First-principles data

Compound & Case & Theory & Remark & ¹⁷O quadrupole coupling C_Q (eQV_zz/h) [MHz] \\
\hline
low-density non-crystalline InGaZnO4 (mass density 4.75 g/cm³) & O atom (bonded to 1 In and 2 Ga; 3.37 Å from the defect) at interstitial H (charge +1; as a hydroxyl; nearest metals Ga at 2.5 Å, Ga at 2.5 Å, Zn at 2.6 Å, In at 2.9 Å and In at 3.2 Å) & HSE06 on r2SCAN geometries & such values missed their lab check; a learned potential made the glass; the structure isn't a minimum in HSE06 & 5.52 \\